When C2 Ni1 Sc1 [P4/nmm, No. 129] is calculated with r2SCAN, the resistivity at 300 K is 32.0 μΩ cm.

When Cu3 Se1 Te3 V1 [R3m, No. 160] is calculated with r2SCAN, the mean on site force constant (Cu) is 87 N/m, the mean on site force constant (V) is 238 N/m, the mean on site force constant (Te) is 139 N/m and the mean on site force constant (Se) is 148 N/m.

When palladinite (palladium(II) oxide) is calculated with r2SCAN + SOC (remark: The undoped crystal's own electrons and holes change the coefficient by 10 μV/K or more up to 10²¹ per cm³ at 300 K, up to 10²¹ at 600 K and up to 10²¹ at 900 K, and the second set's often at heavier doping and lower temperature too. Those values hang on the overlap, and on giving electrons and holes the same relaxation time. r2SCAN can close a real gap), the undoped Seebeck coefficient with scattering by density of states (300 K) is -12 μV/K, the undoped Seebeck coefficient with scattering by density of states (600 K) is -23 μV/K and the undoped Seebeck coefficient with scattering by density of states (900 K) is -34 μV/K.

We ran r2SCAN+U on Fe1 Mg1 O8 Se2 [I-4m2, No. 119] and found that its vibrational free energy (50 K) is 72 meV/atom, its vibrational free energy (100 K) is 70 meV/atom, its vibrational free energy (200 K) is 59 meV/atom, its vibrational free energy (298 K) is 41 meV/atom, its vibrational free energy (600 K) is -48 meV/atom and its vibrational free energy (1000 K) is -222 meV/atom.